Calculated properties

KLuIn2Br6 (R3) by PBEsol => elastic stiffness constant C$_{13}$ 11.20 GPa, elastic stiffness constant C$_{33}$ 11.58 GPa, elastic stiffness constant C$_{44}$ 5.43 GPa, VRH Poisson's ratio 0.395, v$_{L}$ (polycrystal) 2.038 km s⁻¹, isotropic aggregate V$_{S}$ 0.849 km s⁻¹
3R-molybdenum(IV) selenide (R3m, rhombohedral), +1.5% uniaxial strain along [11-20] by HSE06+D3(BJ) => theoretical direct band gap 1.836 eV; vs experimental value: unstrained MoSe2 (2H, P63/mmc): smallest direct gap 1.69 eV (single crystal, 77 K, A exciton series limit, E perpendicular to c, exciton absorption series)
2H-ScCuO$_{2}$, -1% uniaxial strain along [1-100] by SevenNet-0 (machine-learned potential) => strain-induced change in total energy 0.572 meV/atom, uniaxial stress (+ tensile, − compressive) -1.396 GPa
tetragonal Sr$_{4}$Mn$_{4}$Sn$_{3}$Ge (I4mm, tetragonal) by HSE06 (remark: not the ground state; doubtful) => V/N 28 Å^3/atom